Computed values

At the DFT-PBEsol level, orthorhombic ordered W$_{0.5}$Mo$_{0.5}$ (space group Cmmm) shows a mean density of states in a window of roughly ±0.2 eV centred on E$_{F}$ of 0.547 states/eV per atom and a ⟨v$_{F}$⟩ of 7.765 10⁵ m/s. According to DFT-r2SCAN, PrFeS3 (space group No. 221) has a mean density of states in a window of roughly ±0.2 eV centred on E$_{F}$ of 1.990 states/eV per atom, a spin polarization near the Fermi level of 57.87 % and a largest local magnetic moment (spin contribution) of 2.791 μ_B. At the DFT-PBEsol level, hexagonal BiInAu$_{3}$Ag (space group P-6m2) shows a mean density of states in a window of roughly ±0.2 eV centred on E$_{F}$ of 0.362 states/eV per atom. According to TPSS, trigonal TiSi$_{2}$C$_{3}$ (space group P3m1) has a mean density of states in a window of roughly ±0.2 eV centred on E$_{F}$ of 0.337 states/eV per atom. At the LAK level, Ni2Ge (space group P63/mmc) (at 10 GPa) (remark: doubtful: the average over energy may be far from the value at the Fermi level itself, and can even change the other way) shows a mean density of states in a window of roughly ±0.2 eV centred on E$_{F}$ of 0.549 states/eV per atom. At the DFT-PBEsol level, tetragonal TiCrN$_{2}$ (space group P4/mmm) shows a mean density of states in a window of roughly ±0.2 eV centred on E$_{F}$ of 0.394 states/eV per atom, a ⟨v$_{F}$⟩ of 4.922 10⁵ m/s, a spin polarization near the Fermi level of 3.05 % and a largest local magnetic moment (spin contribution) of 2.288 μ_B. At the DFT-r2SCAN level, cubic perovskite RuCaO$_{3}$ shows a mean density of states in a window of roughly ±0.2 eV centred on E$_{F}$ of 0.227 states/eV per atom, a spin polarization near the Fermi level of -67.12 % and a largest local magnetic moment (spin contribution) of 1.478 μ_B. At the DFT-PBEsol level, rhombohedral ordered HgS$_{0.5}$Te$_{0.5}$ (space group R3m) shows a mean density of states in a window of roughly ±0.2 eV centred on E$_{F}$ of 0.075 states/eV per atom.